Simulation summary

Within r2SCAN ΔSCF on r2SCAN+rVV10 geometries, a surface Cu atom (bonded to H and 9 Cu, and to Si of the adsorbate; 0.1 Å above the adsorbate-free surface's top heavy atom) beside the adsorbed product of the step SiH2Cl* → SiH2* + Cl* (earlier: SiH2Cl2 dissociates at its bond to Cl) on bare Cu(111) (coverage 1.14 per nm²) (remark: its lab check passed, but had no case like this; the product may have lower forms) is found to have a Cu 2p3/2 BE (vs. EF, one-point calibration to experiment) of 933.03 eV, a copper 2p3/2 core-electron binding energy shift (ΔCEBE) from the same level in the substrate of 0.22 eV, a Cu 2p3/2 CLS in the initial-state approximation, relative to the substrate peak of 0.25 eV and a final-state contribution to the Cu 2p3/2 core-level shift relative to the substrate peak of -0.03 eV.
Within DD-r2SCAN, a vacancy–Ag defect pair (V_Zn–Ag_Zn) in O1 Zn1 (total magnetization (μB): 1 for q = 0, 0 for q = -1) is found to have an E(0/-1) - E_VBM of 1.24 eV and an E_CBM - E(0/-1) of 2.11 eV.
The reaction WF6 → WF5* + F* (dissociative adsorption) on bare Al(111) facet (in-plane supercell area 1.10 nm²) was studied in rev-vdW-DF2//r2SCAN+rVV10 (remark: r2SCAN+rVV10 missed its lab check on barriers; a higher saddle may lie on the way; the saddle covers only a later part of the step; the saddle covers only part of the step), where its barrier for the reverse reaction equals 0.20 eV.
the protolysis MoOF4 + (CH3)2NNH2 → MoO(CH3N(CH3)NH)F3 + HF (gas phase) was studied in ωB97X-D3(BJ), where its ΔS‡ (298 K, 1 bar, singlet path, vs. separated reactants) equals -192.9 J/(mol K) and its zero-point energy of the singlet transition state relative to the separated reactants equals -1.9 kJ mol⁻¹.
Zn_5/TiN(100) (clean surface) (lowest-energy isomer identified, without surface reaction) was studied in RPBE (remark: the same calculation in r2SCAN+rVV10 missed its lab check; a larger cell may hold a lower, longer shape), where its E_form per atom (vs. bulk metal) equals 0.58 eV, its energy released per atom on forming the adsorbed cluster from free gas-phase atoms (positive if exothermic) equals 0.16 eV and its fragmentation energy into adsorbed clusters of 3 and 2 atoms equals 0.33 eV.
Within LAK on r2SCAN geometries, an In atom (with a share of the trapped electrons; neighbours O at 2.16, 2.28, 2.37 and 2.57 Å; nearest metal Zn at 2.99 Å; 2.62 Å from the defect) at interstitial H (charge -1; as a hydroxyl; nearest metals In at 2.4 Å, In at 2.6 Å, Zn at 2.6 Å, Zn at 2.8 Å and Ga at 2.9 Å) in a-InGaZnO4 cooled at a rate of 270 × 10¹² K/s (remark: such values missed their lab check, which had only other elements; a learned potential made the glass; it may ionize in a larger cell; metals trap two of the electrons, and in HSE06 such forms are almost never as stable as charge +1; includes a lasting rearrangement of the glass) is found to have a ¹¹⁵In quadrupolar coupling constant C_Q of -257 MHz and a ηQ of 0.68.
Within LAK on r2SCAN geometries, an In atom (neighbours O at 2.10, 2.17, 2.19, 2.25, 2.31 and 2.32 Å; nearest metal Ga at 3.24 Å; 5.18 Å from the defect) at an O vacancy holding one H (charge 0; as H on metal; the missing O was bonded to 1 In, 1 Ga and 1 Zn; nearest metals Ga at 1.7 Å, Zn at 1.9 Å, In at 2.5 Å, In at 3.7 Å and In at 3.9 Å) in amorphous mixed oxide of indium, gallium and zinc in the atomic proportions 2:1:1 (remark: not checked against measurements; a learned potential made the glass; it may ionize in a larger cell; the isotropic part lacks core polarization; this form is never the stable one in HSE06) is found to have an isotropic hyperfine constant A_iso of ¹¹⁵In of 154 MHz, a principal ¹¹⁵In hyperfine coupling constant of least magnitude of 149 MHz, a principal value of A(¹¹⁵In) with the second-largest magnitude of 150 MHz and a ¹¹⁵In hyperfine coupling tensor principal component (largest in magnitude) of 163 MHz.
Within RPBE on r2SCAN geometries, Sn substituting for Ta in N2 Ta1 Ti1 (space group No. 141) (chemically ordered alloy) (remark: not checked against measurements) is found to have a heat of solution of tin (references: bulk Sn and bulk Ta) of 4.81 eV.
Within RPBE on rescaled rev-vdW-DF2 geometries, B out-diffusion at the Al-terminated θ-CuAl2(001) surface (B areal density 1.4 nm⁻², from the energetically preferred site 2.15–5 Å below the surface to that in the top 2.15 Å) (remark: not checked against measurements) is found to have a ZPE-uncorrected overall barrier of 0.57 eV.
An O atom (neighbours Ga at 1.86 Å (which has 4 O), Ga at 1.87 Å (4 O), In at 2.17 Å (6 O)) in amorphous In-Ga oxide (In:Ga = 1:5) (defect-free, quenched sample 8, 1 eV broadening, energy scale calibrated to ZnO's measured peak) was studied in LAK with a full core hole on r2SCAN geometries (remark: such values missed their lab check; a learned potential made the glass), where its O K-edge XANES onset energy at σ = 0.25 Mb equals 532.46 eV, its center of mass of the O K-edge XAS spectrum between 528 and 548 eV equals 538.64 eV, its photon energy of the 1st of 4 absorption maxima at the oxygen K edge equals 534.2 eV, its O K-edge XAS peak position (peak 2 of 4) equals 538.0 eV, its O K-edge absorption peak energy (3rd of 4 peaks) equals 544.7 eV and its energy position of peak 4 of 4 in the O K-edge X-ray absorption near-edge structure equals 546.7 eV.
the gas-phase conversion of W(CH3)5(NH2) to W(CH3)4(NH2)2 via protonolysis by NH3 with release of CH4 was studied in ωB97X-D3(BJ), where its reacting W-C bond length in reactant 1 equals 2.19 Å, its Mayer bond index for the W-C bond that reacts in the first reactant equals 0.99, its Hirshfeld charge of W in the first reactant equals 0.65 e, its reacting H-N bond distance in reactant 2 equals 1.01 Å and its MBO of the reacting H–N bond in reactant 2 equals 1.00.
Hf1 O2 (space group No. 29) (polar o-phase (b < c < a setting), (001)[100] shear, remaining stresses relaxed) was studied in DFT (r2SCAN) (remark: past the peak, where the crystal may have given way), where its volume strain εV under 7.9% applied shear strain equals 1.4 %.
Within DFT (r2SCAN), ZrN (space group Fm-3m) (in shear on (111) along [1-10], other stresses relaxed) is found to have a lowest vibrational frequency of a small supercell strained 21% in shear (rigid translations removed, imaginary shown as negative) of 1.38 THz.
(La + Sb)-doped rutile TiO2 (16-f.u. cell, Ti sites substituted with 1 La and 1 Sb) (most stable of the configurations tested, unstressed P1 structure, axes as in ideal rutile with a ≤ b) was studied in PBEsol on r2SCAN+rVV10 geometries (remark: this method missed its lab check; the rutile cell is partly reconstructed; the rutile cell can't hold a distortion that may lower it), where its optical dielectric constant ε_opt (E ∥ a) equals 6.64, its relative permittivity at optical frequencies for E ∥ b equals 6.68 and its electronic (ion-clamped) permittivity along c equals 7.67.
Within hybrid DFT (HSE06), Sc on Si's site next to Ti on Si's site in 4H-SiC (space group P63mc) (4H polytype, charge 0, spin 1/2, on the quasi-cubic site of Si and the quasi-cubic site of Si, about C1 symmetry, nucleus: Si with 4 C at 1.87 to 1.88 Å, 1.87 Å from the atom with the most spin) (remark: the isotropic part lacks core polarization) is found to have a smallest-magnitude principal value of the ²⁹Si hyperfine tensor of 27.8 MHz, a ²⁹Si principal hyperfine coupling constant (intermediate in magnitude) of 29.2 MHz and a largest-magnitude principal value of the ²⁹Si hyperfine tensor of 30.8 MHz.
CH3NH2 on Si-terminated Mo5Si3(110) was studied in optB88-vdW//rev-vdW-DF2 (remark: the same calculation in rev-vdW-DF2 missed its lab check on binding energies), where its G_ads (harmonic), 10 Pa, 200 °C equals 0.16 eV, its G_ads (harmonic), 10 Pa, 300 °C equals 0.41 eV and its G_ads (harmonic), 10 Pa, 400 °C equals 0.65 eV.